## Ta7Mo (space group R-3m), (11-20) surface, 11.5 Å film
HSE results
remark: doubtful: it includes the strain energy of another functional's geometry
surface energy: 2.67 J/m2

## Ca1 O3 Sn1 (space group R-3, no. 148), (10-11) surface, film thickness 9.1 Å
r2SCAN+rVV10+SOC results
surface energy: 1.62 J/m2

## B2 Ba2 Mg1 S6 (space group C2/m, no. 12), (100) surface, film thickness 5.0 Å
r²SCAN results
surface energy: 0.51 J/m2

## Rh2 Sc1 Zr1 (space group Fm-3m, no. 225), (110) surface, film thickness 4.6 Å
GGA-PBEsol results
surface energy: 1.60 J/m2

## MgNb2Rh3 (space group P4/mmm), (110) surface, 8.3 Å film
r²SCAN results
surface energy: 2.11 J/m2

## MgAu2Bi (space group P4/mmm), (110) surface, 9.7 Å film
r2SCAN+D4 results
remark: doubtful: it includes the strain energy of another functional's geometry
surface energy: 0.74 J/m2

## Br2 Li5 N1 (space group Immm, no. 71), (010) surface, film thickness 14.9 Å
GGA-PBEsol results
surface energy: 0.40 J/m2

## Hg2 Mg1 S3 (space group Imm2, no. 44), (010) surface, film thickness 12.3 Å
PET-MAD-S 1.6 (machine-learned potential) results
surface energy: 0.26 J/m2

## Cu1 Ir2 Sc3 (space group Cmmm, no. 65), (100) surface, film thickness 4.6 Å
r²SCAN results
surface energy: 1.55 J/m2

## Co3 Fe2 Ni4 (space group C2/m, no. 12), (100) surface, film thickness 10.0 Å
r2SCAN+rVV10 results
surface energy: 3.04 J/m2

## RuIr2NiAl4 (space group P4mm), (110) surface, 10.5 Å film
r2SCAN+rVV10 results
surface energy: 2.46 J/m2

## Ni1 O3 Si1 (space group C2/c, no. 15), (001) surface, film thickness 9.7 Å
rigid-ion Morse (force field) results
remark: doubtful: the cells may differ in a second way, such as a distortion that only some of them made, so their differences needn't come from the stated change
surface energy: 1.59 J/m2

## HfTa2MoC4 (space group C2/m), (010) surface, 6.3 Å film
PET-OMAD-S (machine-learned potential) results
surface energy: 3.21 J/m2

## Mg2CdTe3 (space group Cc), (010) surface, 20.5 Å film
PET-OMat-S (machine-learned potential) results
surface energy: 0.25 J/m2

## MgSc4AgZn2 (space group R-3m), (11-20) surface, 9.6 Å film
GGA-PBEsol results
surface energy: 1.33 J/m2

## Ca1 Sc1 Se2 (space group R-3m, no. 166), (10-10) surface, film thickness 6.8 Å
GGA-PBEsol results
surface energy: 1.15 J/m2

## Ag1 Al3 (space group Pmmn, no. 59), (100) surface, film thickness 4.4 Å
MACE-MPA-0 (machine-learned potential) results
surface energy: 0.85 J/m2

## Te1 Zr3 (space group P4/mmm, no. 123), (110) surface, film thickness 7.8 Å
SevenNet-0 (machine-learned potential) results
surface energy: 0.91 J/m2

## Ba5CaMg4 (space group P4/mmm), (110) surface, 12.2 Å film
AM05 results
remark: doubtful: it includes the strain energy of another functional's geometry
surface energy: 0.58 J/m2

## SrLa4Pt4 (space group I4/m), (100) surface, 4.8 Å film
HSE results
remark: doubtful: it includes the strain energy of another functional's geometry
surface energy: 0.67 J/m2

## CoIn8 (space group P-62m), (10-10) surface, 20.2 Å film
DFT-LDA results
remark: doubtful: it includes the strain energy of another functional's geometry
surface energy: 0.67 J/m2

## Nb8Ir (space group I4/mmm), (110) surface, 20.5 Å film
HSE results
remark: doubtful: it includes the strain energy of another functional's geometry
surface energy: 2.63 J/m2

## Ca2 F1 N1 (space group Fd-3m, no. 227), (001) surface, film thickness 12.3 Å
PET-MAD-S 1.6 (machine-learned potential) results
surface energy: 0.70 J/m2

## Bi4 Pt2 Rh1 (space group C2/m, no. 12), (001) surface, film thickness 12.1 Å
MS1 results
remark: doubtful: it includes the strain energy of another functional's geometry
surface energy: 1.10 J/m2